First-principles data

A surface Ti atom (bonded to 5 O, and to N of the adsorbate; 0.3 Å below the adsorbate-free surface's top heavy atom) beside the adsorbed product of the step Ta(NMe2)5 → Ta(NMe2)4* + NMe2* on bare anatase TiO2(101) (coverage 0.86 per nm²) was studied in r2SCAN on r2SCAN+rVV10 geometries (remark: the product may have lower forms), where its ground-state partial charge on Ti from Bader analysis equals 2.25 e.